Simulation summary

HSE06-D3(BJ)//r²SCAN+rVV10 run on ZnF2(110) with one added ZnF2 unit, reaction Zn* + 2 F* + TMEDA(g) → ZnF2(TMEDA)(g) (TMEDA = tetramethylethylenediamine) at the added Zn atom (originally bonded to 5 F), 1.65 nm² cell (remark: not checked against measurements) finished: overall reaction energy per atom removed = 0.39 eV
HSE06-D3(BJ)//r²SCAN+rVV10 run on (10-14) MgCl2, reaction Mg* + 2 Cl* + 2 Hdmae(g) → Mg vacancy + Mg(dmae)2(g) + 2 HCl(g) (dmae = 2-dimethylaminoethoxide) at a top Mg atom (originally bonded to 5 Cl), 1.56 nm² slab cell (remark: r2SCAN+rVV10 missed its lab check on which materials etch) finished: overall reaction energy per atom removed = 3.83 eV
ωB97M-V//r²SCAN+rVV10 run on bulk GaF3 (R-3c), etch reaction GaF3(s) + 3 H(Me2amd)(g) → Ga(Me2amd)3(g) + 3 HF(g) (Me2amd = N,N'-dimethylacetamidinate) (remark: only r2SCAN+rVV10 has a lab check's verdict) finished: overall reaction energy per atom removed = 2.86 eV
RPBE//r²SCAN+rVV10 run on (001) SnF4, reaction Sn* + 4 F* + 4 HBr(g) → Sn vacancy + SnBr4(g) + 4 HF(g) at a top Sn atom (originally bonded to 6 F), 1.65 nm² slab cell (remark: r2SCAN+rVV10 missed its lab check on which materials etch) finished: overall reaction energy per atom removed = -0.59 eV
rev-vdW-DF2//r²SCAN+rVV10 run on YF3(010) with one added YF3 unit, reaction Y* + 3 F* + HCl(g) → YF2Cl(g) + HF(g) at the added Y atom (originally bonded to 6 F), 1.66 nm² cell (remark: r2SCAN+rVV10 missed its lab check on which materials etch) finished: overall reaction energy per atom removed = 3.07 eV
RPBE//r²SCAN+rVV10 run on (10-14) NiCl2, reaction Ni* + 2 Cl* + 2 NH3(g) → Ni vacancy + Ni(NH2)2(g) + 2 HCl(g) at a top Ni atom (originally bonded to 5 Cl), 1.44 nm² slab cell (remark: r2SCAN+rVV10 missed its lab check on which materials etch; another spin state is close in energy; its electronic state is in doubt) finished: overall reaction energy per atom removed = 3.25 eV
rev-vdW-DF2//r²SCAN+rVV10 run on Al2O3 (bulk) (R-3c), etch reaction 1/2 Al2O3(s) + 3 HCl(g) + 2 THF(g) → AlCl3(THF)2(g) + 1.5 H2O(g) (remark: only r2SCAN+rVV10 has a lab check's verdict) finished: overall reaction energy per atom removed = -0.74 eV
r²SCAN+rVV10 run on β-ZrF4(-111), reaction Zr* + 4 F* + 3 HNMe2(g) → Zr vacancy + ZrF(NMe2)3(g) + 3 HF(g) at a top Zr atom (originally bonded to 6 F), 1.80 nm² cell (remark: this method missed its lab check on which materials etch) finished: overall reaction energy per atom removed = 6.29 eV
RPBE//r²SCAN+rVV10 run on fluorinated rutile SnO2(110), with 9.3 F per nm², reaction Sn* + 4 F* + 2 Hacnac(g) → Sn vacancy + SnF2(acnac)2(g) + 2 HF(g) (acnac = 4-iminopent-2-en-2-olate) at a top Sn atom (originally bonded to 5 O and 1 F), 1.29 nm² cell (remark: r2SCAN+rVV10 missed its lab check on which materials etch; sensitive to the slab's thickness) finished: overall reaction energy per atom removed = 2.39 eV
HSE06-D3(BJ)//r²SCAN+rVV10 run on (10-10) LaCl3, reaction La* + 3 Cl* + PEt3(g) → La vacancy + LaCl3(PEt3)(g) at a top La atom (originally bonded to 8 Cl), 1.96 nm² slab cell (remark: not checked against measurements) finished: overall reaction energy per atom removed = 3.65 eV
rev-vdW-DF2//r²SCAN+rVV10 run on β-ZrF4(100) decorated with a single ZrF4 unit, reaction Zr* + 4 F* + 4 CF3COOH(g) → Zr(CF3COO)4(g) + 4 HF(g) at the added Zr atom (originally bonded to 6 F), 1.54 nm² slab cell (remark: r2SCAN+rVV10 missed its lab check on which materials etch) finished: overall reaction energy per atom removed = 2.36 eV
rev-vdW-DF2//r²SCAN+rVV10 run on (0001) LaF3, reaction La* + 3 F* + 2 CF3COOH(g) → La vacancy + LaF(CF3COO)2(g) + 2 HF(g) at a top La atom (originally bonded to 9 F), 1.33 nm² slab cell (remark: r2SCAN+rVV10 missed its lab check on which materials etch) finished: overall reaction energy per atom removed = 5.04 eV
r²SCAN+rVV10 run on CoO (100) surface, no adsorbates, reaction Co* + 2 CF3COOH(g) → Co vacancy holding 2 H + Co(CF3COO)2(g) at a top Co atom (originally bonded to 5 O), 1.42 nm² slab cell (remark: this method missed its lab check on which materials etch; a structure isn't fully relaxed) finished: overall reaction energy per atom removed = 0.47 eV
r²SCAN+rVV10 run on amorphous HfF4, reaction Hf* + 4 F* + 4 H2(g) → Hf vacancy + HfH4(g) + 4 HF(g) at a top Hf atom (originally bonded to 6 F), 1.39 nm² cell (remark: this method missed its lab check on which materials etch; one site of one small amorphous model) finished: overall reaction energy per atom removed = 12.62 eV
r²SCAN+rVV10 run on CuCl (bulk) (F-43m), etch reaction CuCl(s) + 2 PEt3(g) → CuCl(PEt3)2(g) finished: overall reaction energy per atom removed = -1.12 eV
ωB97M-V//r²SCAN+rVV10 run on fluorinated bixbyite Y2O3(111), with 3.1 F per nm², reaction Y* + 3 F* + 2 HI(g) → Y vacancy + YFI2(g) + 2 HF(g) at a top Y atom (originally bonded to 3 O and 3 F), 1.94 nm² cell (remark: r2SCAN+rVV10 missed its lab check on which materials etch) finished: overall reaction energy per atom removed = 9.13 eV
HSE06-D3(BJ)//r²SCAN+rVV10 run on FeF3(01-12) at its fivefold site, reaction Fe* + 3 F* + 2 SiCl4(g) → Fe vacancy + FeFCl2(g) + 2 SiFCl3(g) at a top Fe atom (originally bonded to 5 F), 1.33 nm² cell (remark: r2SCAN+rVV10 missed its lab check on which materials etch) finished: overall reaction energy per atom removed = 2.82 eV
HSE06-D3(BJ)//r²SCAN+rVV10 run on clean α-Fe2O3(01-12), reaction Fe* + 3 Hhfac(g) → Fe vacancy holding 3 H + Fe(hfac)3(g) at a top Fe atom (originally bonded to 5 O), 1.35 nm² slab cell (remark: r2SCAN+rVV10 missed its lab check on which materials etch; another spin state is close in energy) finished: overall reaction energy per atom removed = -1.92 eV
HSE06-D3(BJ)//r²SCAN+rVV10 run on fluorine-terminated m-HfO2(-111) with a F surface density of 18.3 nm⁻², reaction Hf* + 4 F* + 2 CF3COOH(g) → Hf vacancy + HfF2(CF3COO)2(g) + 2 HF(g) at a top Hf atom (originally bonded to 6 F; already out on the surface, 6.3 Å from its lattice site), 1.31 nm² supercell with the surface rebuilt (remark: r2SCAN+rVV10 missed its lab check on which materials etch; the surface has many rebuilt forms, and lower ones may exist; the surface is metastable, as it has a lower form) finished: overall reaction energy per atom removed = 2.87 eV
rev-vdW-DF2//r²SCAN+rVV10 run on (111) CaF2, reaction Ca* + 2 F* + 2 CO(g) → Ca vacancy + CaF2(CO)2(g) at a top Ca atom (originally bonded to 7 F), 1.52 nm² slab cell (remark: not checked against measurements) finished: overall reaction energy per atom removed = 5.22 eV
r²SCAN+rVV10 run on (111) SrF2, reaction Sr* + 2 F* + 2 Hdmae(g) → Sr vacancy + Sr(dmae)2(g) + 2 HF(g) (dmae = 2-dimethylaminoethoxide) at a top Sr atom (originally bonded to 7 F), 1.29 nm² slab cell (remark: this method missed its lab check on which materials etch) finished: overall reaction energy per atom removed = 7.39 eV
r²SCAN+rVV10 run on (10-14) MnCl2, reaction Mn* + 2 Cl* + 2 HI(g) → Mn vacancy + MnI2(g) + 2 HCl(g) at a top Mn atom (originally bonded to 5 Cl), 1.58 nm² slab cell (remark: this method missed its lab check on which materials etch) finished: overall reaction energy per atom removed = 2.58 eV
RPBE//r²SCAN+rVV10 run on ScF3(100) surface at a six-coordinate site, reaction Sc* + 3 F* + 3 HI(g) → Sc vacancy + ScI3(g) + 3 HF(g) at a top Sc atom (originally bonded to 6 F), 1.62 nm² slab cell (remark: r2SCAN+rVV10 missed its lab check on which materials etch; includes a rearrangement of the surface; the vacancy's form may be peculiar to r2SCAN+rVV10) finished: overall reaction energy per atom removed = 4.97 eV
ωB97M-V//r²SCAN+rVV10 run on AlF3 (bulk) (R-3c), etch reaction AlF3(s) + 3 CH3COOH(g) → Al(CH3COO)3(g) + 3 HF(g) (remark: only r2SCAN+rVV10 has a lab check's verdict) finished: overall reaction energy per atom removed = 2.83 eV